Calculated properties

[RuO(H2O)5]2+ = [Ru(OH)3(H2O)3]+ + H+ (aqueous) by ωB97M-V/C-PCM//B3LYP-D4 with no outer waters and a literature proton hydration energy (remark: the same calculation in ωB97M-V/SMD missed its lab check) -> pK_a at 25 °C -9.4
amorphous InGaZnO_x (In/Ga/Zn molar ratio 4/2/3), O atom (of a hydroxyl; neighbours In at 2.23 Å (which has 5 O), In at 2.26 Å (6 O), In at 2.31 Å (5 O); H at 0.995 Å; 1.0 Å from the defect) at interstitial H (charge +1; as a hydroxyl; nearest metals In at 2.6 Å, In at 2.6 Å, In at 2.7 Å, Ga at 2.8 Å and In at 3.0 Å) by r2SCAN with half a core hole (remark: such values missed their lab check; a learned potential made the glass) -> O K-edge absorption onset shift relative to the same atom without the defect 2.01 eV, E_centroid(with defect) − E_centroid(without defect) for the same atom's O K-edge absorption 1.38 eV
beta-Si3N4, Mg_Si-O_N associate, energetically preferred configuration in each charge state by HSE06 (remark: the supercell may bias an open shell's anisotropy; not checked against measurements) -> change in defect formation energy at -1.5% volumetric strain under hydrostatic deformation, charge state +1, Fermi level at the VBM 201 meV, change in defect formation energy at +1.5% volumetric strain under hydrostatic deformation, charge state +1, Fermi level at the VBM -204 meV, change in defect formation energy at +2% biaxial strain in the (001) plane for charge state +1, with the Fermi level at the VBM -520 meV, ΔE_form (-1% strain, uniaxial stress ∥ [100], q = +1, E_F at VBM, most stable orientation) 34 meV, ΔE_form (+1% strain, uniaxial stress ∥ [100], q = +1, E_F at VBM, most stable orientation) -127 meV
wurtzite AlN (P6_3mc), V_Al-V_N associate, charge +3, spin 3/2, about Cs symmetry, nucleus: Al with 4 N at 1.87 to 1.88 Å, 1.88 Å from the atom with the most spin, mean of 2 alike by HSE06 (remark: a state with opposed spins is lower; the ground state is unsure) -> ²⁷Al quadrupolar coupling constant -2.39 MHz, η_Q 0.43, net unpaired spin inside the atomic Voronoi polyhedron 0.002 electrons, s-orbital spin population in the atom's PAW sphere -0.003 electrons, integrated p spin density inside the atomic PAW sphere -0.005 electrons, d-projected spin magnetization within the atom's PAW sphere 0.005 electrons
Mo (Im-3m), kink in a step parallel to the [001] direction on the (110) facet, unreconstructed, from vicinal (14 7 -1), kink spacing 10.9 Å, terrace width 6.6 Å, averaged over Mo atoms with coordination number 13 (cutoff 3.25 Å) by PBEsol -> displacement Δz from the ideal bulk site along the outward normal of the vicinal surface 0.04 Å, average bond length change relative to bulk -0.5 %, mean energy of the filled d states (E_F set to zero) -2.87 eV
added nitrogen atom in amorphous WN, 1 cell, minimum-energy site, neighbor distances d(W) = 1.99, 1.99, 2.07, 2.23 Å, excl. ZPE by r²SCAN (remark: not checked against measurements; a learned potential made the glass) -> lowest site solution energy per atom referenced to gaseous N2 -0.56 eV
H interstitial defect in amorphous InGaZnO4, cooling rate = 3 K/ps, mean across sites by DD-PBE0 + transition-state theory with r2SCAN prefactors (remark: a learned potential made the glass; not checked against measurements; in r2SCAN it would probably ionise first at some sites) -> log10 hopping rate [s⁻¹], easiest (lowest-E_a) H hop among metals, charge -1, 100 °C 3.6, log10 hopping rate [s⁻¹], easiest (lowest-E_a) H hop among metals, charge -1, 250 °C 6.3, log10 hopping rate [s⁻¹], easiest (lowest-E_a) H hop among metals, charge -1, 400 °C 7.8
*SiF2I2 → *SiF2I + *I on Mo3Si(110) (Si-terminated) by harmonic transition-state theory on optB88-vdW//rev-vdW-DF2 (remark: the same calculation in rev-vdW-DF2 missed its lab check on barriers; the barrier may be too low, as DFT didn't follow the whole path) -> log10 of the rate constant of the forward reaction in s⁻¹ at 200 °C 12.2, log10 of the rate constant of the forward reaction in s⁻¹ at 300 °C 12.2, log10 of the rate constant of the forward reaction in s⁻¹ at 400 °C 12.2, log10 k_b (s⁻¹ per site, unit coverages) at 300 °C 6.3, log10 of the reaction probability per gas-surface collision at 300 °C 0.0
α-Ga2O3 (R-3c), point defect Sb_Ga, 1E20 defects/cc, defect charge +2, free-carrier scattering off by PBEsol (partly with r2SCAN force constants) + T-matrix and Boltzmann transport (remark: the same calculation in r2SCAN missed its lab check on dopants that give free carriers; the defect's scattering is probably a little low) -> κ_L (⊥ c, 300 K) 14.1 W/m-K, lattice thermal conductivity along the c axis at room temperature 14.6 W/m-K
La,F-codoped polar orthorhombic ZrO2 (Pca2₁) with La on 6.25% of cation sites and F on 3.12% of anion sites, unstressed, one Zr30La2O62F2 special quasi-random structure, single-domain, long axis labelled 1, positive 3 along the polarization relative to the fluorite parent phase by r²SCAN (remark: not checked against measurements) -> piezoelectric stress constant e33 -1.51 C m⁻², piezoelectric stress constant e31 -2.02 C m⁻², piezoelectric stress constant e32 -1.67 C m⁻², piezoelectric stress constant e15 -0.32 C m⁻², piezoelectric stress constant e24 0.78 C m⁻²
splitting of cyclo[CH2CH2CH2CHCH] into cyclo[CH2CH2CHCHCH] and atomic hydrogen on silicon-terminated tetragonal MoSi2(112) (all species adsorbed) by harmonic transition-state theory on RPBE//rev-vdW-DF2 -> log10 of the rate constant of the forward reaction in s⁻¹ at 200 °C 6.5, log10 of the rate constant of the forward reaction in s⁻¹ at 300 °C 7.8, log10 of the rate constant of the forward reaction in s⁻¹ at 400 °C 8.7, log10 of the reaction probability per gas-surface collision at 300 °C -7.4
gas-phase protolysis Ir(MeCp)(chd) + N2H4 → Ir(NH2NH)(chd) + MeCpH, MeCpH: 1-methylcyclopentadiene, chd: 1,3-cyclohexadiene by PBE0-D3(BJ)//ωB97X-D3(BJ) (remark: the same calculation in ωB97M-V missed its lab check on activation energies; the saddle lies below the separated products) -> activation enthalpy at 298 K relative to the separated reactants on the singlet surface 131.9 kJ/mol
clean silicon (001) 2×1 surface under an equibiaxial in-plane strain of −1.5%, reaction Sb (second layer) + Si (top layer) → Sb (top layer) + Si (second layer) (direct exchange between the top two layers; the two bonded atoms swap places directly, with no adatom or vacancy to help), 2.29 nm² simulation cell by rev-vdW-DF2//r2SCAN+rVV10 (remark: not checked against measurements) -> reaction energy -1.21 eV
bare Ru(0001), O atom (in C6H5CoO; bonded to C, and to Ru of the surface) of reacted CoCp(CO)2 (split into C6H5CoO (on Ru) and CO (on Ru)), coverage 0.99 per nm² by PBEsol ΔSCF on r2SCAN+rVV10 geometries (remark: its lab check passed, but had no case like this; other products may be lower) -> O 1s core-level binding energy relative to E_F (calibrated against one experimental peak) 531.03 eV
S at the coincidence interface of Cu(111) with N-terminated WC-type TaN(0001), substituting for Cu 2.9 Å from the interface plane, one solute atom per 0.66 nm², matched at 4:3 surface cells, rotated by 30°, TaN strained by -0.6% and -0.6% by r²SCAN (remark: not checked against measurements; an idealized interface, with no sites tried inside the TaN) -> E_seg vs. substitutional solute in bulk Cu (E_seg < 0: segregation favored) 0.07 eV
Rh (Fm-3m), O at a vacancy trap site, O coordinated by 3 Rh by r2SCAN+rVV10 on rescaled r2SCAN geometries (remark: not checked against measurements) -> vacancy trapping energy of interstitial oxygen neglecting zero-point energy (positive when trapping is favorable) 1.67 eV, O–vacancy binding energy (relative to interstitial O, positive for attraction, with r2SCAN ZPE correction) 1.71 eV